Q: What does DD-RSH-CAM with spin-orbit coupling give for CdInBr3 (Cmcm)?
A: The calculated band gap is 3.81 eV.